Computed values

At the DFT-HSE06 level, MgAs2O6 [P-31m] shows a volume of 9.9 Å^3/atom.